Calculated properties

Calculations on InGaAl2P4 (P3m1) (+3% biaxial strain in the (0001) plane) with PBEsol yield a relative change in the (0001) interplanar spacing of -1.402 %.

With PBE, we obtain for dolomite-type MgCdC2O6 (R-3) (-0.5% biaxial strain in the (0001) plane) a relative change in the (0001) interplanar spacing of 0.554 %.

Calculations on MoTaV2P4 (P-6m2) (-2% equibiaxial strain in (0001)) with PBE yield a relative change in the (0001) interplanar spacing of 1.498 %.

Calculations on Zn3HgS2Te2 (P3m1) (-3% equibiaxial strain in (0001)) with PBEsol yield a relative change in the (0001) interplanar spacing of 2.030 %.

Calculations on ordered MoS0.25Se1.75 (P3m1) (-1% equibiaxial strain in (0001)) with r2SCAN+D3(BJ) yield a relative change in the (0001) interplanar spacing of 0.456 %.

Calculations on 8H-silicon carbide (P6_3mc) (+0.75% equibiaxial strain in (0001)) with PBE yield a relative change in the (0001) interplanar spacing of -0.150 %.

Calculations on Hf5C2N3 (R-3m) (-3% equibiaxial strain in (0001)) with PBE yield a relative change in the (0001) interplanar spacing of 1.974 %.

With r2SCAN, we obtain for ordered W0.75Mo0.25 (R-3m) (+2% equibiaxial strain in (0001)) a relative change in the (0001) interplanar spacing of -1.555 %.

Calculations on 4H-zinc sulfide (+3% equibiaxial strain in (0001)) with r2SCAN yield a relative change in the (0001) interplanar spacing of -1.770 %.

Calculations on CdHg4S5 (R3m) (-2.4% biaxial strain in the (0001) plane) with PBEsol yield a relative change in the (0001) interplanar spacing of 2.327 %.

With PBE+D3(BJ), we obtain for 2H-tungsten diselenide (+1.5% equibiaxial strain in (0001)) a relative change in the (0001) interplanar spacing of -0.561 %.

With PBE+D3(BJ), we obtain for ordered WSe1.75Te0.25 (P3m1) (+1% equibiaxial strain in (0001)) a relative change in the (0001) interplanar spacing of -0.387 %.